DFT results

r²SCAN predicts that the 24 Zn atoms in a-InGaZnO4 (cooling rate 3 K/ps) (melt-quench model no. 5, without defects) (remark: not checked against measurements; a learned potential made the glass) has a site-averaged Zn 1s binding energy shift ΔEB neglecting final-state effects for the 15 atoms with a first coordination shell of 4 O, relative to the overall Zn average of 0.07 eV and a site-averaged Zn 1s binding energy shift ΔEB neglecting final-state effects for the 9 atoms with a first coordination shell of 5 O, relative to the overall Zn average of -0.11 eV.